First-principles data

ilmenite-type manganese metagermanate by the RPA on formation and cohesion (on r²SCAN's orbitals) (remark: from α-Mn and O2 molecules) → formation energy by the RPA -1.977 eV per atom